Computed values

ZrTi3Mo4Ge4 in Pm was studied in DFT-r2SCAN, where its avg. distance from Zr to its 15 NNs equals 3.088 Å and its avg. distance from Ti to its 15 NNs equals 3.056 Å. Hf3ZrNi6 in Cm was studied in DFT-r2SCAN, where its avg. distance from Zr to its 15 NNs equals 2.968 Å and its avg. distance from Hf to its 15 NNs equals 2.953 Å.